Relaxed structures from a DFT study of the gas-phase ligand exchange BH2Br + AlH3 → BH3 + AlH2Br

They can include metastable forms and fragments. Learned potentials proposed many of the starting structures.

The products' complex (1 Al, 1 B, 1 Br and 5 H atoms, singlet), relaxed in ωB97X-D3(BJ):
8
pbc="F F F"
B 0.016 0.967 -0.467
H 0.997 1.638 -0.591
H -1.049 1.345 -0.869
Br 1.639 -1.969 1.291
Al -0.17 -0.965 0.435
H -1.595 -1.606 0.454
H 0.27 -0.152 -1.046
H -0.108 0.742 0.793

The reactants' complex (1 Al, 1 B, 1 Br and 5 H atoms, singlet), relaxed in ωB97X-D3(BJ):
8
pbc="F F F"
B 0.9 -0.06 0.383
H 1.252 -0.241 1.509
H 0.157 0.986 0.383
Br 2.287 0.161 -0.993
Al -1.165 0.049 -0.305
H 0.159 -1.055 0.054
H -2.256 -0.134 0.812
H -1.334 0.295 -1.843
